Computed values

Formula & System & Method & Remark & Result \\
\hline
the aqueous cleavage of the Si-N bond of Si(CH3)(NH2)2-NHSiH3 (a cluster model of SiCN) by HO2⁻ (keeping its O-O bond) & 3 further explicit waters, etchant at 1 mol/L, associative path & ωB97M-V/SMD//B3LYP-D4 & this method missed its lab check; in ωB97M-V/SMD it lies below a neighboring minimum, so is no barrier from that side & Gibbs free energy change from the isolated reactants to transition state 3 (silicon–nitrogen bond scission) at 25 °C 60.8 kJ/mol \\
the aqueous cleavage of the Sc-N bond of ScCl2(H2O)-NHSc(OH)2(H2O) (a cluster model of ScN) by HF2⁻ & 3 further explicit waters, etchant at 1 mol/L, a path on which the metal first binds the new group & PBE0-D3(BJ)/SMD//B3LYP-D4 & this method missed its lab check; no saddle was found, so a constrained structure stands in for it; includes the metal's uptake of water; the metal may hold too few waters; forms with a further bridge, which can be much lower, were left out & TS3 free energy vs. free reactants (H transfer with Sc-N bond rupture, 25 °C) -85.9 kJ/mol \\